## ordered Y2Al0.5Ga0.5N3 [C2/m]
DFT-HSE06 results
remark: doubtful: it includes the strain energy of another functional's geometry
ΔH_mix relative to Y2AlN3 (Immm) and Y2GaN3 (Immm): -5.726 meV per atom